First-principles data

SCAN run on GeSc2Te4, two-dimensional crystal finished: IP = 5.49 eV
hybrid DFT (HSE06) run on rhombohedral MnZnO3 (R32, No. 155) finished: calculated Eg^dir = 3.034 eV, maximum local spin moment = 2.572 Bohr magnetons
DFT (PBE) run on WTiO4 (Cmmm), -3% uniaxial strain along [100] finished: distance from titanium to the furthest atom in its first coordination sphere = 2.024 Å, average lateral strain = 0.650 %
PET-OMat-S+D3(BJ) (machine-learned potential) run on cubic Al4As3P (P-43m, No. 215) finished: lowest optical-branch frequency at the BZ center (negative for an imaginary mode) = 90.76 cm⁻¹
rev-vdW-DF2 run on trigonal ScGe2SbS5 (P3m1, No. 156) finished: crystallographic density Dx = 4.079 g cm⁻³, average nearest-neighbour interatomic distance = 2.628 Å, a = 3.808 Å, lattice constant c = 15.31 Å, mean first-shell distance at the S site = 2.705 Å
DFT (PBE) run on rhombohedral Sr2NH (R-3m, No. 166) finished: crystallographic density Dx = 3.926 g cm⁻³, average nearest-neighbour interatomic distance = 2.662 Å, a = 3.825 Å, lattice constant c = 19.05 Å, average distance from the H site to its 6 nearest neighbors = 2.853 Å
DFT (r2SCAN) run on tetragonal Fe3Co2Ni7 (P-4m2, No. 115) finished: magnetization M = 1.41 μB/atom
DFT (r2SCAN) run on monoclinic CdZn2SeTe2 (Cm, No. 8) finished: effective mass of electrons = 0.11 m_e
GW (G₀W₀@PBEsol) run on rhombohedral BaTiO3, -3% uniaxial strain along [0001] finished: calculated band gap = 3.68 eV [observed: unstrained BaTiO3 (perovskite, P4mm): band gap = 3.3 eV (approximate)]
MACE-MPA-0 (machine-learned potential) run on monoclinic TaSbO5 (Pm, No. 6) (remark: doubtful; without LO-TO splitting) finished: highest optical phonon frequency at Γ = 854 cm⁻¹
DFT (r2SCAN) run on trigonal Ga3P2As (P3m1, No. 156) finished: static dielectric constant κ = 12.0
PET-OMAD-S+D3(BJ) (machine-learned potential) run on rhombohedral CdHfBr6 (R3, No. 146) finished: bulk modulus B = 16 GPa
DFT (PBE) run on tetragonal SrCa2F6 (I4/mmm, No. 139), +1% biaxial strain in the (001) plane finished: effective mass of electrons = 0.56 m_e
DFT (PBE) run on hexagonal CdIn2GeO6 (P-6m2, No. 187), at 16 GPa finished: V/N = 12.2 Å3/atom
DFT (PBE) run on tetragonal Bi2ScAlO6 (P4/mmm, No. 123) finished: a = 3.968 Å, lattice constant c = 7.783 Å, crystallographic density Dx = 7.941 g cm⁻³, average nearest-neighbour interatomic distance = 2.082 Å, shortest Bi–neighbor distance in the first coordination shell = 2.729 Å, distance from bismuth to the furthest atom in its first coordination sphere = 2.830 Å
PET-OMat-S (machine-learned potential) run on FeAl2O4 (Fd-3m), +1.5% biaxial strain in the (001) plane finished: E_strained − E_unstrained = 2.523 meV/atom, half-trace of the in-plane stress tensor (compression negative) = 2.570 GPa
GFN1-xTB (tight binding) run on GeSi2N4 (R3m), +3% uniaxial strain along [0001] finished: calculated Eg^dir = 2.463 eV
DFT (PBEsol) run on cubic Na2MnF6 (Fm-3m, No. 225) finished: Poisson's ratio νH in the Hill approximation = 0.308, polycrystalline longitudinal elastic wave velocity vl = 3.779 km s⁻¹, vt (polycrystal) = 1.989 km s⁻¹, Debye temperature derived from elastic moduli = 285.9 K
PBE0@PBE run on tetragonal AsF5 (I4/m, No. 87), +1.6% biaxial strain in the (001) plane finished: calculated Eg^dir = 6.970 eV
DFT (PBEsol) run on SnGeTe2 (R-3m), +1.2% biaxial strain in the (0001) plane finished: a = 4.359 Å, lattice constant c = 20.94 Å, crystallographic density Dx = 6.454 g cm⁻³, average nearest-neighbour interatomic distance = 3.028 Å, shortest Sn–neighbor distance in the first coordination shell = 3.138 Å, distance from tin to the furthest atom in its first coordination sphere = 3.138 Å
DFT (PBE) run on Ti3Sn (Fm-3m) finished: magnetization M = 0.42 μB/atom
DFT (PBE) run on tetragonal Pb2ZrHfO6 (P4mm, No. 99) (remark: doubtful: it includes the strain energy of another functional's geometry) finished: E − E(Pmm2) = 0.32 meV/atom
GFN1-xTB (tight binding) run on trigonal NbSSe (P-3m1, No. 164) finished: D(E) averaged from about 0.2 eV below to about 0.2 eV above EF = 1.518 states/eV per atom
DFT (PBE) run on tetragonal MnCo7 (P4/mmm, No. 123), +2.4% biaxial strain in the (001) plane finished: magnetization M = 1.48 μB/atom
DFT (LDA) run on hexagonal HfSi2 (P6/mmm, No. 191) finished: E_f = -0.23 eV atom⁻¹
SevenNet-0 (machine-learned potential) run on Sc3Al2InN6 (C2/m), +3% biaxial strain in the (001) plane finished: E_strained − E_unstrained = 22.41 meV/atom, half-trace of the in-plane stress tensor (compression negative) = 10.39 GPa
DFT (PBE) run on trigonal Hg6Se5Te (P3m1, No. 156) finished: crystallographic density Dx = 7.532 g cm⁻³, average nearest-neighbour interatomic distance = 2.725 Å, a = 4.471 Å, lattice constant c = 21.98 Å, average distance from the Hg site to its 4 nearest neighbors = 2.742 Å
hybrid DFT (HSE06) run on In3GaTe2Se2, sheet finished: calculated band gap = 2.09 eV
DFT (LDA) run on cubic BaMgPt6O8 (Pm-3, No. 200) (remark: doubtful: it includes the strain energy of another functional's geometry) finished: E_f = -1.19 eV atom⁻¹
DFT (PBEsol) run on rhombohedral AgNCO (R3m, No. 160), on the lattice of NaNCO finished: static dielectric constant κ = 6.5
DFT (LDA) run on Al6Sb5As (Pm), +1.5% uniaxial strain along [100] finished: effective mass of electrons = 0.12 m_e
SevenNet-l3i5 (machine-learned potential) run on orthorhombic MnCoTe2 (Pmma, No. 51), -3% biaxial strain in the (001) plane finished: V/N = 17.1 Å3/atom